vacuum-separated HfO<sub>2</sub> (101) slab containing 6 cation planes and constructed from the tetragonal structure (space group P42/nmc), indices referred to a 3.6 × 3.6 × 5.2 Å cell, clean surfaces, 1 Ba substituting for Hf and 1 O vacancy per 45 Å² surface cell, dopants in the second cation layer from the surface by PBEsol on r²SCAN+rVV10 geometries (remark: the same calculation in r2SCAN+rVV10 missed its lab check; the doped film is only metastable; includes the doped film's leaving its phase with the dopants in the middle) => E<sub>seg</sub> of Ba referenced to the middle of the film, negative = favorable 0.005 eV per Ba